Simulation summary

We ran r²SCAN with HSE06 band edges on Zn-site Hf in ordered ZnSe<sub>0.25</sub>S<sub>0.75</sub> (space group P-43m) (atomically ordered alloy) (remark: spin-orbit coupling matters here, and is left out; less sure for a partly filled d or f shell; the host's gap may be too narrow) and found that its (2+/1+) level relative to the valence band maximum is 2.04 eV, its (2+/1+) level's depth below the conduction band minimum is 1.00 eV, its (1+/0) level relative to the valence band maximum is 2.52 eV and its (1+/0) level's depth below the conduction band minimum is 0.51 eV.

We ran HSE06-D3(BJ)//r²SCAN+rVV10 on the reaction NH3(g) + CH3* → NH2* + CH4(g) (exchange with a surface group; the molecule's H atom bonds to the surface group's C atom, and the rest of the molecule stays on the surface) at a surface In atom on otherwise adsorbate-free InN(11-20) surface (H bonded to a neighbouring N, A = 1.40 nm² per cell) (remark: not checked against measurements) and found that its ΔE<sub>ads</sub> before reaction (negative if bound) is -1.56 eV, its reaction energy ΔE, separated reactants → separated products is 0.07 eV, its E(adsorbed products) − E(separated reactants), before desorption is -0.16 eV and its desorption energy of the gaseous product is 0.23 eV.

When a Si atom (bonded to 2 H and 2 N, and to O of the surface) of intact adsorbed SiH2(NEt2)2 on monoclinic HfO<sub>2</sub>(-111) hydroxylated to 2.3 bridged and 2.3 terminal OH groups/nm² (surface concentration Γ = 0.57 nm⁻²) is calculated with r²SCAN ΔSCF on r²SCAN+rVV10 geometries (remark: its lab check passed, but had no case like this), the Si 2p3/2 core ionization energy (relative to the vacuum level of the surface with no adsorbate, calibrated using one experimental peak) is 105.70 eV.

We ran DFT-HSE06 on O-site N adjacent to an O monovacancy in zircon (ZrSiO<sub>4</sub>) (charge 0, spin 1/2, about Cs symmetry, nucleus: O with 1 Si at 1.63 Å and 2 Zr at 2.16 to 2.24 Å, 3.54 Å from the atom with the most spin, mean of 2 alike) (remark: this charge is never the stable one) and found that its l = 1 component of the spin population in the atom's PAW sphere is 0.010 electrons.

We ran DFT-r2SCAN on an O atom (bonded to 2 Ga; to 3 Ga without the defect; 2.77 Å from the defect) at an O vacancy with one H 3.4 Å away (charge +1; as H on metal; the missing O was bonded to 1 In and 3 Ga; the metals nearest to the vacant site are Ga at 1.8 Å, Ga at 2.0 Å, Ga at 2.2 Å, In at 2.7 Å and Ga at 3.3 Å) in amorphous indium gallium oxide with an atomic In:Ga ratio of 1:2 (remark: such values missed their lab check; a learned potential made the glass) and found that its ¹⁷O quadrupole coupling constant (C_Q) is 4.40 MHz and its EFG tensor asymmetry is 0.62.

When MoOCl<sub>4</sub>* on B-precovered Mo(321), 16.2 B nm⁻² (surface cell area 1.11 nm²) is calculated with rev-vdW-DF2 (remark: it may split as it lands; the search may have missed a lower arrangement of the layer), the total net Bader charge summed over the adsorbate atoms is -1.57 e, the work function change upon adsorption, ΔΦ is 0.77 eV and the highest unscaled harmonic adsorbate frequency ω<sub>max</sub> is 750 cm⁻¹.

We ran DD-PBE0 on HSE06 geometries on N on O's site next to O on N's site in Si2N2O (space group Cmc21) (charge -1, spin 1/2, about C1 symmetry, nucleus: N with 3 Si at 1.73 to 1.74 Å, 2.69 Å from the atom with the most spin) (remark: this charge is never the stable one) and found that its isotropic hyperfine parameter A<sub>iso</sub> of ¹⁴N is 8.76 MHz, its nitrogen-14 anisotropic hyperfine parameter (A∥ − a)/2 is 2.52 MHz, its quadrupolar coupling constant C<sub>Q</sub> for nitrogen-14 is -2.05 MHz and its spin density integrated over the atom's Voronoi cell is 0.057 electrons.

We ran r²SCAN+rVV10//rev-vdW-DF2 on Ni(N,N,N',N'-tetramethylethylenediamine)Cl<sub>2</sub>* + AlI<sub>3</sub>* → Ni(N,N,N',N'-tetramethylethylenediamine)Cl* + AlClI<sub>3</sub>* on Al-terminated NiAl(100) (tmeda: tetramethylethylenediamine) (remark: the same calculation in rev-vdW-DF2 missed its lab check; the barrier may be far too high, as the path may not begin at the reactant's lowest pose; only an estimate, as no saddle converged; further bonds break past the saddle) and found that its reaction barrier referenced to the separately adsorbed reactants is 0.49 eV.

When Hf-site Sr adjacent to H in an interstitial position in ordered Hf<sub>0.5</sub>Zr<sub>0.5</sub>O<sub>2</sub> (space group Pc) (polar orthorhombic phase, Hf and Zr in alternate (001) planes, charge -1, atom: O with 1 H at 0.97 Å, 1 Hf at 2.10 Å, 1 Zr at 2.26 Å and 1 Sr at 2.43 Å, 1.0 Å from the defect) is calculated with r²SCAN ΔSCF (remark: such values missed their lab check), the O 1s core-level shift relative to the same site in the perfect crystal is 1.95 eV, the O 1s core-level binding energy shift relative to the average over O sites in the perfect crystal is 1.73 eV, the O 1s BE shift due to initial-state effects, relative to the same lattice site in the pristine bulk is 1.15 eV and the final-state contribution to the O 1s core-level shift relative to the same site in the perfect crystal is 0.80 eV.

We ran RPBE on rescaled rev-vdW-DF2 geometries on inward hopping of Cl at the Si termination of TaSi<sub>2</sub>(10-12) (1.0 Cl atoms/nm², from the lowest-energy site within 2.15 Å below the surface to the lowest-energy site at a depth of 2.15–4.3 Å) (remark: not checked against measurements; a host atom moved far off its site; metastable, as a structure with a displaced host atom lies over 1 eV lower; the saddle leads to a state with a displaced host atom; not the effective barrier, as the route passes a lower minimum that would trap the atom) and found that its transition-state energy relative to the initial state, excluding zero-point energy is 1.51 eV.

When H<sub>2</sub>O<sub>2</sub>(aq) + Y(OH)<sub>2</sub>(OHf(OH)<sub>3</sub>)(H<sub>2</sub>O)(aq) → Hf(OH)<sub>3</sub>(OOH)(aq) + Y(OH)<sub>3</sub>(H<sub>2</sub>O)(aq) (1 mol dm⁻³ in pure water, undissociated forms, no explicit solvent) is calculated with ωB97M-V/SMD//B3LYP-D4 (remark: checked against only a few measurements), the ΔG at 25 °C is 8.5 kJ mol⁻¹ and the Δ<sub>r</sub>E (electronic) is 29.6 kJ mol⁻¹.

When wurtzite GaN with In on 8.33% of the cation sites ((0001) film at 0% biaxial strain, one quasi-random Ga44In4N48 cell, uniform polarization reversal through the layered hexagonal structure) is calculated with r²SCAN+rVV10, the mean anion–cation relative displacement is 1.283 Å and the path-averaged effective charge of an anion is -2.97 e.

We ran DFT-r2SCAN on an O atom (bonded to 1 In and 2 Ga; 2.57 Å from the defect) at an O vacancy holding two H (charge +2; as one H on metal and a hydroxyl; the missing O was bonded to 3 Ga; nearest metals Ga at 1.5 Å, Zn at 2.9 Å, Ga at 3.0 Å, Ga at 3.0 Å and Ga at 3.0 Å) in amorphous In-Ga-Zn oxide (In:Ga:Zn = 1:4:1) (remark: such values missed their lab check; a learned potential made the glass; includes a lasting rearrangement of the glass) and found that its ¹⁷O quadrupole coupling constant (C_Q) is 5.45 MHz and its EFG tensor asymmetry is 0.22.

We ran PBE0-D3(BJ)/SMD//B3LYP-D4 on the aqueous scission of the hafnium–oxygen bond in Hf(OH)F<sub>2</sub>-OHf(OH)<sub>3</sub> (a molecular model for HfO<sub>2</sub>) by HF in the presence of H<sub>3</sub>O⁺ (1 M pre-complexed etchant, +3 explicit H2O, new metal-ligand bond forms first) (remark: this method missed its lab check; a structure keeps a stray imaginary mode; includes the metal's uptake of water; the metal may hold too few waters; forms with a further bridge, which can be much lower, were left out) and found that its first transition-state free energy referenced to the reactants at infinite separation (hafnium–fluorine bond formation, 25 °C) is -99.7 kJ mol⁻¹.

When the aqueous cleavage of the Si-O bond of Si(OH)F2-OSi(OH)3 (a cluster model of SiO2) by H2F3⁻ (3 further explicit waters, etchant at 1 mol/L, an alternative to the lowest path found, associative path) is calculated with PBE0-D3(BJ)/SMD//B3LYP-D4 (remark: this method missed its lab check), the Gibbs energy of activation at 25 °C taken as the largest increase from the reactants or any preceding minimum is 36.2 kJ mol⁻¹.

When H<sub>2</sub>O<sub>2</sub> on the rutile SnO<sub>2</sub> (110) surface, bare (coverage 0.78 per nm², reacted: split into O2H (on Sn) and H (on O), 1 O-H bond opened) is calculated with ωB97M-V//r²SCAN+rVV10 (remark: depends on the slab's thickness; other products may be lower), the energy change on reactive adsorption of the gas-phase molecule (negative if exothermic) is -2.26 eV.

When an O atom (in C5H14OSbSiTe; bonded to C and Sb; accepting an H bond from O) of the adsorbed product of the step O-Sb(OEt)2* + Te(SiMe3)2 → O-Sb(OEt)(Te(SiMe3))* + SiMe3(OEt) (earlier: Sb(OEt)3 binds at O-H and loses OEt as EtOH) on α-cristobalite SiO<sub>2</sub>(101) surface with 4.9 single silanol groups per nm² (surface concentration Γ = 0.61 nm⁻²) is calculated with PBEsol ΔSCF on r²SCAN+rVV10 geometries (remark: its lab check passed, but had no case like this; the product may have lower forms; less sure, as electrons probably drifted into a level that the hole pulls down), the O 1s core ionization energy (relative to the vacuum level of the surface with no adsorbate, calibrated using one experimental peak) is 537.29 eV and the O 1s CLS relative to the substrate component is -0.65 eV.

When antipolar Pbca-Hf<sub>0.5</sub>Zr<sub>0.5</sub>O<sub>2</sub> with 6.25% of the host cations replaced by tin (lattice-matched to the polar phase's (111) plane under +2% biaxial strain, own minimum-energy orientation, cation disorder from a single Hf<sub>15</sub>Zr<sub>15</sub>Sn<sub>2</sub>O<sub>64</sub> SQS) is calculated with r²SCAN+rVV10 (remark: not checked against measurements), the shortest cell edge in the pseudocubic setting is 5.064 Å, the intermediate-length cell edge in the pseudocubic setting is 5.104 Å and the longest edge of the pseudocubic cell is 5.285 Å.

We ran PBEsol on HSE06 geometries on Zn-site Li adjacent to a Zn-on-Ga antisite defect in IGZO (space group P2/m) (Ga and Zn arranged in rows, defect charge +1, total spin 3/2, approximate point group C1) and found that its net unpaired spin on all gallium atoms combined is -0.03 electrons, its net unpaired spin on all indium atoms combined is -0.01 electrons, its net unpaired spin on all lithium atoms combined is -0.01 electrons, its net unpaired spin on all oxygen atoms combined is 2.79 electrons and its net unpaired spin on all zinc atoms combined is 0.24 electrons.

We ran RPBE on rescaled r²SCAN geometries on S<sub>i</sub> diffusion in platinum dialuminide (space group Fm-3m) (in its equilibrium configuration S kicks out a host Pt atom and occupies its site) (remark: not checked against measurements; the lowest interstitial has a host atom off its site, which may take a high barrier to reach; in the undisturbed crystal it would dissolve less, bind to vacancies much more strongly and perhaps move faster) and found that its activation barrier for 3D migration neglecting zero-point vibrational energy is 1.96 eV and its ZPE-corrected 3D migration barrier (ZPE from r2SCAN) is 1.97 eV.

When a C atom (in C5MoO5; bonded to O and Mo) of reacted Mo(CO)6 (split into C5MoO5 (on Cu) and CO (on Cu)) on uncovered (100) face of copper (surface concentration Γ = 0.99 nm⁻²) is calculated with PBEsol ΔSCF on r²SCAN+rVV10 geometries (remark: not checked against measurements; other products may be lower; a charge-transfer final state, so the main line may lie higher), the C 1s core-level shift (work function of the adsorbate-free surface added) with respect to C bound to O and Mo in gaseous molybdenum hexacarbonyl is -2.54 eV.

We ran r²SCAN on r²SCAN+rVV10 geometries on a Br atom (bonded to Al of the surface; accepting an H bond from O) of reacted HBr (split into Br (on Al) and H (on O)) on Al<sub>2</sub>O<sub>3</sub>(0001) (α phase, hydroxylated, terminal OH: 5.1 nm⁻², bridging OH: 5.1 nm⁻²) (surface concentration Γ = 0.73 nm⁻²) (remark: other products may be lower) and found that its ground-state QTAIM charge of Br is -0.76 e, its q<sub>Bader</sub>(Br) with the core hole (hole charge included) is 0.04 e and its adsorbate's uptake of Bader electrons in response to core ionisation (overstates the charge transfer) is 0.20.

When Ge-Ge bond cleavage in Ge(OH)F<sub>2</sub>-GeH<sub>3</sub> (a cluster model of germanium) by OH⁻ in aqueous solution (associative pathway, 3 additional explicit waters, etchant concentration 1 mol/L) is calculated with B3LYP-D4/C-PCM (remark: this method missed its lab check; ωB97M-V's barriers for Ge and SiGe are far above those from measured etch rates), the free-energy increase ΔG at 25 °C between the two states identified by ωB97M-V as setting the barrier is 133.5 kJ mol⁻¹.

We ran DFT-r2SCAN on an O atom (bonded to 1 In and 3 Zn; 3.80 Å from the defect) at an O vacancy (charge 0; the missing O was bonded to 2 In and 2 Zn; nearest metals In at 1.5 Å, Zn at 1.8 Å, Zn at 2.2 Å, Ga at 3.0 Å and In at 3.1 Å) in In-Ga-Zn oxide (amorphous, 1:1:4 metal atomic ratio) (remark: such values missed their lab check; a learned potential made the glass) and found that its ¹⁷O quadrupole coupling constant (C_Q) is 2.60 MHz and its EFG tensor asymmetry is 0.30.

We ran HISS on H-containing N_Si complex near the SiO<sub>2</sub>/Si(001) interface (model no. 3) (z = 0.8 Å into amorphous SiO<sub>2</sub>, with z = 0 at interface 1) (remark: one site in one model; a metastable level in HSE06; the passivant doesn't stay bonded at the defect; its depth differs with its charge; the same calculation in HSE06 missed its lab check) and found that its energy of the +2/+1 charge transition level above the valence-band maximum of silicon is 0.16 eV.

When a Ga atom (bonded to 5 O; 2.98 Å from the defect) at an O vacancy (charge 0; the missing O was bonded to 3 Ga; nearest metals Ga at 1.4 Å, Ga at 1.8 Å, Ga at 2.2 Å, Ga at 2.8 Å and Ga at 3.0 Å) in amorphous-phase Ga<sub>2</sub>O<sub>3</sub> is calculated with DFT-r2SCAN (remark: not checked against measurements; a learned potential made the glass; with the core hole its sign may differ), the initial-state gallium 1s core-electron binding energy minus its mean value in the film without defects is -0.01 eV and the change in the atom's initial-state Ga 1s binding energy on introducing the defect is 0.11 eV.

When the band of the rock of GeH2 bonded to two Ge (mixed with the wag of H bonded to Ge and Si; one mode per cell) at the reacting site after the step Ge2H6(g) → Ge2H5* + H* (at the two atoms of one dimer (bare Ge and bare Ge)) on pristine Si(001)(2×1) (cell area 2.4 nm²) is calculated with DFT-PBEsol (remark: not checked against measurements; the product may have lower forms; rough, from few k-points), the IR band intensity per simulation cell (sum over both field directions parallel to the surface) is 3.5 km/mol.

We ran r²SCAN ΔSCF on an added O atom (bonded to 2 Hf at 2.10 to 2.29 Å and 3 Mo at 2.19 to 2.27 Å; 1.5 Å outside the electrode's outer plane) at interstitial O (1.5 Å outside the electrode's outer plane) in a stack of monoclinic HfO<sub>2</sub>(010) sandwiched between Mo(110) electrodes (remark: atoms' shifts narrowly missed their lab check; one small model of the interface; the shift's zero is unsure by a few tenths of an eV) and found that its ΔE<sub>B</sub>(O 1s) with respect to the mean E<sub>B</sub> 3 to 5.5 Å from the metal in monoclinic HfO<sub>2</sub>(010) without the defect is 0.26 eV.

We ran rev-vdW-DF2 on an ordered monolayer of the carboxylic acid C8H8O2 (R-COOH → RCOO* + H*, R = benzyl, H* on a surface anion) on clean TiO<sub>2</sub> anatase (101) (grafting density 2.58 molecules/nm², 1 per simulation cell) (remark: this kind of calculation missed its lab check) and found that its coating thickness t (highest atom of the surface before coating to highest atom of the monolayer, H ignored) is 4.5 Å.

When Si-site Os in β-silicon nitride (space group P6<sub>3</sub>/m) (charge -1, spin 1/2, about Cs symmetry, nucleus: Os with 5 N at 1.89 to 2.46 Å, part of the defect and with the most spin) is calculated with DFT-HSE06, the spin density integrated over the atom's Voronoi cell is 0.655 electrons, the atomic s spin population ρ<sub>s</sub> (PAW sphere) is 0.042 electrons, the l = 1 component of the spin population in the atom's PAW sphere is 0.019 electrons and the d-orbital spin population in the atom's PAW sphere is 0.569 electrons.

We ran HSE06 on r²SCAN geometries on an H atom (neighbours Ga at 1.53 Å (which has 3 O); nearest O at 2.55 and 2.57 Å) at interstitial H (charge -1; as H on metal; nearest metals Ga at 1.5 Å, Ga at 2.4 Å, Ga at 2.8 Å, Ga at 3.1 Å and Ga at 3.3 Å) in In-Ga-Zn oxide (amorphous, 2:3:1 metal atomic ratio) (remark: such values missed their lab check, which had only other elements; a learned potential made the glass; usually not the lowest form at this charge; includes a lasting rearrangement of the glass) and found that its ²H quadrupole coupling constant C_Q is 0.084 MHz and its EFG tensor asymmetry is 0.11.

When interstitial H in amorphous In-Ga-Sn-Zn oxide (In:Ga:Sn:Zn = 2:1:1:2) (mean over sites, Fermi level at the conduction band minimum, against ½H2) is calculated with HSE06 (relaxed in HSE06) (remark: a learned potential made the glass; not checked against measurements; some of its traps are shallow in r2SCAN, and may ionise in a larger cell), the formation energy in charge state -1 is 0.76 eV.